First-principles data

Within r2SCAN+rVV10, against HSE06's band edges, a phosphorus atom occupying a sulfur lattice site (P_S) in hexagonal ZnS is found to have an acceptor ionization energy ΔEA from the valence band edge of 0.96 eV, a deepest defect transition level, from the nearer of the VBM and CBM of 0.96 eV, an acceptor-related photoluminescence band maximum ħω_max of 2.20 eV and a classical capture barrier of 3.63 eV.
Within DFT (r2SCAN), a Na₂DyReO₆(1 0 0) slab in P2₁/c is found to have a surface energy σ of 1.08 J/m².
Within r2SCAN+rVV10, CaSnS₂ in R-3m is found to have a magnetization M of 0.00 μB per atom.
Ca₃LaH₉ in P-3m1 was studied in DFT (r2SCAN), where its magnetization M equals 0.00 μB per atom.
La7Al5Ti3O24 in R3 was studied in hybrid DFT (HSE06), where its magnetization M equals 0.00 μB per atom.
CsSc₂Ge₂ in I4/mmm was studied in r2SCAN+rVV10, where its mean atomic volume equals 32.2 Å³/atom.
Within DFT-PBEsol, the (11-2) surface of Ca2MgMoO6 in P21/c is found to have a surface energy σ of 1.13 J/m².
Within DFT (r2SCAN), the (311) surface of YRh2 in Fd-3m is found to have a work function Φ of 3.77 eV.
In₄SbTe₃ in I4/mmm was studied in r2SCAN+rVV10, where its crystallographic density Dx equals 6.89 g cm⁻³, its energy relative to competing phases equals 42 meV/atom, its cohesive energy of the solid equals 2.95 eV/atom and its density of states at the Fermi energy equals 0.33 per eV per atom.
Cd₃SnSF₆ in R3m was studied in DFT (r2SCAN), where its r2SCAN electronic dielectric constant equals 4.05.
Within r2SCAN+rVV10, the (010) surface of Pd8Au7In3 in Cmmm is found to have a work function Φ of 4.88 eV.
A hydrogen interstitial defect (Hᵢ) in InSe₃ in P1 was studied in the study of a defect (r2SCAN+rVV10, against HSE06's band edges), where its E_f(defect) at EF = (EV + EC)/2 for the most favorable chemical potentials equals 1.30 eV.
Within HSEsol, InGaTeO6 in P321 is found to have a mean atomic volume of 10.9 Å³/atom.
Within r2SCAN+rVV10, TeO2 in P212121 is found to have a crystallographic density Dx of 5.84 g cm⁻³, an energy relative to competing phases of -60 meV/atom and a cohesive energy of the solid of 3.85 eV/atom. Measurements on TeO2 (P41212) find a cohesive energy of 3.57 eV per atom (heats of formation). Measurements on TeO2 (α (paratellurite), P41212) find a density of 6 g/cm³ (single crystal).
Within DFT (r2SCAN), a D019 La₃Al(21-30) slab is found to have a work function Φ of 2.65 eV.
Within DFT (r2SCAN), the (10-1) surface of TaW4Pt7 in C2 is found to have a surface energy σ of 2.32 J/m².
Within r2SCAN+rVV10, Nb₃C₂Se₂ in P6₃mc is found to have an energy barrier for interlayer sliding of 1.49 meV/Å^2 and an interlayer sliding barrier (at the harder gap if there are two) of 1.49 meV/Å^2.
Within DFT (r2SCAN), Ba₂Nb₇O₁₀ in I4/mmm is found to have a mean surface energy of the equilibrium morphology of 0.99 J/m², a fractional area of the dominant set of symmetry-equivalent faces on the Wulff polyhedron of 52 %, a flatness of the equilibrium crystal habit of 2.17, an equilibrium crystal shape (ECS) elongation of 1 and an E_form (5 nm NP) of -2.416 eV/atom.
Zr₁₉TiSnSb₁₂N₃ in P1 was studied in DFT (r2SCAN), where its magnetization M equals 0.00 μB per atom.
NaLiTa₇C₆N₂ in P3m1 was studied in DFT (r2SCAN), where its calculated band gap Eg equals 0.00 eV.
Within an estimate of Ce³⁺'s light (r2SCAN+U ΔSCF and a learned potential's force constants, scaled to measurement), LaMgAlSiN₄ in P3₁ is found to have an estimated Eem (Ce³⁺, 5d→4f) of 2.01 eV.
Ag₇MgAl₇TcF₃₂ in P1 was studied in DFT (r2SCAN), where its E_form equals -2.94 eV/atom.
Within DFT (r2SCAN), YZrRe2Os2 in P3m1 is found to have a bulk modulus B of 242 GPa.
Within DFT-PBEsol, Hf₃B₅Bi in P-6m2 is found to have a mean atomic volume of 12.7 Å³/atom.